DFT results

Q: What does ωB97M-V//ωB97X-D3(BJ) give for gaseous GeH2(NMe2) (name: (dimethylamido)dihydridogermanium)?
A: The ΔE for cation relaxation from the neutral equilibrium structure is -0.89 eV and the ΔE_relax (anion, neutral geometry → anion geometry) is -0.72 eV.